First-principles data

With MGGAC, we obtain for InGaSe3 (Cc) an effective mass of electrons of 0.22 mₑ.
With hybrid DFT (HSE06), we obtain for Sc2TeS2 (Cc) (remark: doubtful) an effective mass of electrons of 0.41 mₑ.